Calculated properties

hydroxylated m-ZrO2(-111) with 4.5 bridging OH/nm², reaction OH* + BuPO3H2 → O2P(OH)Bu* + H2O (BuPO3H2 = butylphosphonic acid), 1.33 nm² cell, gas at 10 Pa by transition-state theory on r2SCAN+rVV10 (remark: not checked against measurements; an upper limit; with estimated vibrations) -> activation energy from the local Arrhenius slope for gaseous product desorption at 250 °C 1.39 eV, log10 of the frequency factor for desorption of the gaseous product in s⁻¹ at 250 °C 16.4, decadic logarithm of the rate constant for release of the gaseous product from the surface in s⁻¹ at 250 °C 2.9
clean Pt(111), reaction MoO2Cl2 → MoO2Cl* + Cl* at a full inhibitor layer of bis(dimethylamino)dimethylsilane (bound by SiMe2(NMe2)2 → SiC6H17N2* + ½ H2; 1.2 per nm²), less one molecule per cell,, 1.67 nm² cell by rev-vdW-DF2//r2SCAN+rVV10 (remark: not checked against measurements) -> apparent activation energy relative to the separated reactants -1.37 eV, ΔETS, inhibited minus uninhibited surface, each at its best site -0.28 eV, adsorbed-product state energy with respect to the isolated reactants -1.64 eV
a 2-atom Pt cluster on monolayer MoS2, lowest form found, unreacted with the surface by rev-vdW-DF2 (remark: the same calculation in r2SCAN+rVV10 missed its lab check) -> energy gain per atom on clustering of isolated adatoms (positive if clustering is favourable) 0.15 eV, adatom detachment energy (one atom, final state an isolated adatom) 0.30 eV, ΔE per atom relative to bulk metal 2.67 eV
bare TiSi2 (C54) (001), reaction HfCl4 → HfCl3* + Cl* at a full inhibitor layer of butylphosphonic acid (bound by BuPO3H2 → PC4H10O3* + H*; 3.8 per nm²), less one molecule per cell,, 1.57 nm² cell by r2SCAN+rVV10 (remark: not checked against measurements; other bonds change too; the slab has a lower form) -> adsorbed-product state energy with respect to the isolated reactants -1.57 eV
gaseous TaBr5, the monomer of Ta2Br10, from the crystal with space group C2/m, 3 formula units per primitive cell by rev-vdW-DF2 -> permanent dipole moment 0.01 D, lowest harmonic vibrational frequency 36 cm^-1
non-crystalline SiO2 with 4.1 surface OH groups per square nanometer, reaction O-H* + CoCp2 → O-Co(C5H5)* + CpH (CoCp2 = bis(cyclopentadienyl)cobalt) at a full inhibitor layer of (dimethylamino)trimethylsilane (bound by SiMe3(NMe2) + H* → SiC3H9* + C2H7N; 2.8 per nm²), 1.45 nm² cell by r2SCAN+rVV10 (remark: not checked against measurements; one patch of a glass that a learned potential made; the slab has a lower form) -> overall reaction energy, separated reactants to separated products 1.01 eV
melt-quenched amorphous InGaZnO4 (quench rate 270 K/ps), Zn atom (bonded to 4 O; 3.54 Å from the defect) at an O vacancy holding two H (charge 0; as two H on metals; the missing O was bonded to 2 In and 1 Ga; nearest metals Ga at 1.8 Å, In at 2.3 Å, Zn at 2.8 Å, In at 2.9 Å and Zn at 3.5 Å) by LAK on r2SCAN geometries (remark: such values missed their lab check; a learned potential made the glass; includes a lasting rearrangement of the glass) -> ⁶⁷Zn C_Q -9.2 MHz
amorphous In-Zn oxide (In:Zn = 1:5), Zn atom (bonded to 4 O; to 5 O without the defect; 3.17 Å from the defect) at interstitial H (charge -1; as a hydroxyl; nearest metals Zn at 2.4 Å, Zn at 2.5 Å, Zn at 2.5 Å, Zn at 2.6 Å and Zn at 2.7 Å) by r2SCAN meta-GGA (remark: such values missed their lab check; a learned potential made the glass; metals trap two of the electrons, and in HSE06 such forms are almost never as stable as charge +1; includes a lasting rearrangement of the glass) -> ⁶⁷Zn C_Q 18.7 MHz, η (EFG) 0.76
BN(C(CH3)(NCH3))(CH3) adsorbed on the Ir(111) surface by rev-vdW-DF2 -> adsorbate net charge from Bader charge analysis 0.47 e, ΔΦ (after minus before adsorption) at one adsorbate per 1.03 nm² -1.95 eV, harmonic ν_max of the adsorbate 3075 cm^-1
V_O near the a-HfO2/a-In2O3 interface, 5.5 Å into the amorphous HfO2 from interface 2, at a site bonded to 4 Hf, Fermi level at the VBM of amorphous In2O3, against O2 molecules by HISS (remark: one site in one model; a lower structure may be missing; not checked against measurements) -> defect formation energy E_f for q = +2 -3.06 eV
antipolar o-HfO2 (Pbca), clamped to the polar phase's (101) plane at +2% biaxial strain, in its own lowest orientation by GGA-PBEsol (remark: not checked against measurements) -> smallest pseudocubic lattice constant 5.024 Å, median of the three pseudocubic lattice parameters 5.118 Å, longest pseudocubic lattice parameter 5.250 Å
rock-salt TiN, F(i) diffusion, path: the lowest for long-range travel by GGA-PBEsol (remark: a rival form or path lies close; not checked against measurements) -> activation energy for migration under hydrostatic strain, volume change -1.5% 1.220 eV, activation energy for migration under hydrostatic strain, volume change +1.5% 1.100 eV, minimum hopping barrier among orientations at ε_biaxial = -2% in the (001) plane 1.111 eV, minimum hopping barrier among orientations at ε_biaxial = +2% in the (001) plane 0.641 eV, diffusion barrier for the most favourable orientation under uniaxial [100] loading, strain -1% 0.958 eV, diffusion barrier for the most favourable orientation under uniaxial [100] loading, strain +1% 1.037 eV
the gas-phase dissociative ionization e⁻ + IrCl3(OH) → IrCl2(OH) + Cl⁺ + 2 e⁻ by ωB97M-V//ωB97X-D3(BJ) (remark: not checked against measurements; a ground state's spin is unsure) -> thermochemical threshold at 0 K 15.24 eV
gas-phase reaction CCl2 → CCl + Cl by a collision-limit estimate on PBE0-D3(BJ) (remark: not checked against measurements) -> log10 of an upper bound on the high-pressure rate constant in s⁻¹ at 200 °C -19.8, log10 of an upper bound on the high-pressure rate constant in s⁻¹ at 300 °C -13.5, log10 of an upper bound on the high-pressure rate constant in s⁻¹ at 400 °C -9.0
dissociation of adsorbed HN(CH3)2 into adsorbed CH3NHCH2 and H on Ru(0001) by r2SCAN+rVV10//rev-vdW-DF2 (remark: the same calculation in rev-vdW-DF2 missed its lab check) -> activation energy from the adsorbed reactant 0.65 eV, TS energy vs. gas-phase reactant -0.96 eV
WC (P-6m2), free-standing 0.6 nm diameter [2-1-10] nanowire, 8 atoms per repeat, as W4C4 by RPBE on rescaled r2SCAN geometries (remark: not checked against measurements) -> formation energy per atom relative to the parent bulk crystal at 0 K 1.537 eV atom⁻¹, excess energy per unit nominal surface area at 0 K 3.51 J m-2